Computed values

With ωB97M-V//r2SCAN+rVV10, we obtain for the reaction O-H* + RuCp2 → O-Ru(C5H5)* + CpH (RuCp2 = bis(cyclopentadienyl)ruthenium) at a full inhibitor layer of bis(dimethylamino)dimethylsilane (bound by SiMe2(NMe2)2 + H* → SiC4H12N* + C2H7N; 2.1 per nm²), less one molecule per cell, on amorphous SiO$_{2}$ film surface with an areal OH density of 4.1/nm² (in-plane cell area 1.45 nm²) (remark: not checked against measurements; one patch of a glass that a learned potential made; the reference layer relaxed to a lower form; the slab has a lower form) a saddle-point energy relative to the isolated reactants of 1.76 eV, an activation barrier relative to the adsorbed state of 2.57 eV, a TS energy on the inhibited surface relative to that on the uninhibited surface, each at its best site of 0.95 eV, an energy change of reaction from isolated reactants to adsorbed products of 0.89 eV and a ΔE$_{rxn}$ (separated reactants → separated products) of 2.05 eV. With r2SCAN+rVV10, we obtain for the reaction O-H* + Hf(NEtMe)4 → O-Hf(NEtMe)3* + HNEtMe (Hf(NEtMe)4 = tetrakis(ethylmethylamido)hafnium) at a full inhibitor layer of trimethoxy(propyl)silane (bound by Si(nPr)(OMe)3 + H* → SiC5H13O2* + CH4O; 2.5 per nm²) on amorphous HfO2 with 6.7 OH per nm² (1.19 nm² cell) (remark: not checked against measurements; from a constrained structure, not a true saddle; one patch of a glass that a learned potential made) a saddle-point energy relative to the isolated reactants of 2.99 eV, an activation barrier relative to the adsorbed state of 3.74 eV and a TS energy on the inhibited surface relative to that on the uninhibited surface, each at its best site of 5.15 eV.